Simulation summary

Crystal, Space group, Method, Result
Ta7Nb2, P-3m1, r2SCAN meta-GGA, mean Ta Bader volume 18.4 Å³; mean Nb Bader volume 16.8 Å³
Y2B3C2, Cmmm, r2SCAN meta-GGA, stiffness coefficient c44 14.1 GPa; stiffness coefficient c55 138 GPa; stiffness coefficient c66 7.0 GPa
CeYGeCl₂, P3m1, r2SCAN+rVV10, atomisation energy per atom 4.99 eV atom⁻¹; calculated density 4.47 g/cm^3
Ca₃Zn₄Si₄, Immm, r2SCAN meta-GGA, ⟨q_Bader⟩(Ca) 1.35 e; ⟨q_Bader⟩(Zn) 0.02 e; ⟨q_Bader⟩(Si) -1.03 e
Sr₃Mg₂Sb₄, C2/m, HSE06 hybrid DFT, bandgap calculated with spin–orbit coupling (SOC) 0.00 eV
KTl₂Sn₂Br₇, Imm2, r2SCAN+rVV10, electric field gradient (EFG) Vzz at tin nuclei -8.26 ×10²¹ V/m²; Sn quadrupolar asymmetry parameter ηQ 0.63
Sc₄PdGa₂Al, R3̄m, r2SCAN meta-GGA, unscreened plasma energy of the conduction electrons 3.41 eV; minimum unscreened ħω_p over polarizations 3.29 eV; lowest-energy plasmon 13.56 eV; solar absorptance αs (opaque) 47 %; luminous transmittance of a 10 nm thick film 27 %; energy width ΔE of the hyperbolic window 0.00 eV
antifluorite Rb2O, Fm-3m, r2SCAN+rVV10, ⟨q_Bader⟩(Rb) 0.75 e; ⟨q_Bader⟩(O) -1.51 e